Computed values

| compound | space group | functional | B_0 [GPa] |
|---|---|---|---|
| rhombohedral CoKO2 | R-3m, No. 166 | r2SCAN+U+rVV10 | 153 |
| hexagonal Rh3KO6 | P63/m, No. 176 | DFT-r2SCAN | 59 |
| cubic Ni2WTa3N | Fd-3m, No. 227 | DFT-r2SCAN | 283 |
| tetragonal CuLaSb2 | P4/nmm, No. 129 | DFT-PBEsol | 74 |
| Ba3Sr2Sn4O13 | P4/mmm | r2SCAN+rVV10 | 151 |
| rhombohedral Cs3CO3Cl | R-3c, No. 167 | r2SCAN+rVV10 | 21 |
| monoclinic NbPo2 | C2/m, No. 12 | r2SCAN+rVV10 | 40 |
| rhombohedral Mo2ZnLi2O8 | R3, No. 146 | DFT-r2SCAN | 29 |